{"compound": "CuAgCdSnSe4", "space_group": "C2", "method": "r2SCAN-L", "energy relative to the composition-weighted average of Cu2CdSnSe4 and Ag2CdSnSe4 in their I-42m forms [meV atom⁻¹]": -1.004}